a shorted capacitor of tetragonal (P4mm) PbTiO3 (001) between Au(001) electrodes, 16 cation planes thick, ending in TiO2 below and PbO above, fcc Au strained to fit the film, abrupt single-domain model, polarized toward the top interface, reached by spontaneous reversal from the opposite polarity, at the interface that the polarization points toward / r2SCAN+rVV10 (remark: not checked against measurements; the electrode is strained by up to 5.7%; the film reconstructed here) / N_contacts/A for Pb(film)–Au(electrode) 6.6 per nm² / shortest contact distance between film Pb and electrode Au atoms 2.80 angstrom / ⟨d⟩ of Pb(film)–Au(electrode) contacts 2.80 angstrom